Calculated properties

Within DFT-HSE06, the Ag₂ZrCl₆(0001) surface (space group #148) (11.7 Å slab) is found to have a surface energy of -0.01 J/m².
the YAgSe₂(112̄0) surface (space group #164) (12.1 Å slab) was studied in HISS (remark: doubtful: it includes the strain energy of another functional's geometry), where its surface energy equals 0.64 J/m².
Within DFT-HSE06, the Mn₃Cu₄Ge₂(101̄0) surface (space group #189) (12.0 Å slab) (remark: doubtful: it includes the strain energy of another functional's geometry) is found to have a surface energy of 1.00 J/m².
Within rigid-ion Morse (force field), the (010) surface of Al2Si2O7 (space group C2/m) (12.2 Å film) is found to have a surface energy of 2.39 J/m².
the SrNi₂Si₂(101) surface (space group #139) (11.2 Å slab) was studied in rMS-RPBEl (remark: doubtful: it includes the strain energy of another functional's geometry), where its surface energy equals 1.10 J/m².
In the lab, Pd (fcc, Fm-3m) shows a mean surface energy of 2.1 J/m². the palladium(311) surface (space group #225) (10.5 Å slab) was studied in DFT-r2SCAN, where its surface energy equals 1.81 J/m².
The (10-10) surface of Mg2Tl (space group P-62m) (21.1 Å film) was studied in DFT-PBEsol, where its surface energy equals 0.66 J/m².
Within mBEEF, the (100) surface of Nb2Pd (space group Fmmm) (3.6 Å film) (remark: doubtful: it includes the strain energy of another functional's geometry) is found to have a surface energy of 2.29 J/m².
Within DFT (LDA), the (11-20) surface of Sr2PdZn (space group R3m) (6.6 Å film) (remark: doubtful: it includes the strain energy of another functional's geometry) is found to have a surface energy of 0.88 J/m².
the Ga₂Ti₂O₇(010) surface (space group #14) (9.8 Å slab) was studied in GAM (remark: doubtful: it includes the strain energy of another functional's geometry), where its surface energy equals 0.68 J/m².
the ErZn₂(110) surface (space group #74) (3.7 Å slab) was studied in DFT-PBEsol, where its surface energy equals 1.21 J/m².
The (110) surface of Heusler ZrNi2Ga (space group Fm-3m) (8.5 Å film) was studied in PET-MAD-S 1.6 (machine-learned potential), where its surface energy equals 1.69 J/m².